## non-crystalline InGaZnO4 formed by cooling at 3 kelvin per picosecond, O atom (bonded to 3 In and 1 Ga; 2.99 Å from the defect) at interstitial H (charge -1; as a hydroxyl; nearest metals Ga at 2.4 Å, In at 2.5 Å, In at 2.8 Å, In at 3.2 Å and Zn at 3.3 Å)
HSE06 on r2SCAN geometries results
remark: such values missed their lab check; a learned potential made the glass; it may ionize in a larger cell; metals trap two of the electrons, and in HSE06 such forms are almost never as stable as charge +1; includes a lasting rearrangement of the glass; the sign means little, as η is near 1
¹⁷O NMR quadrupolar coupling parameter C_Q: -1.17 MHz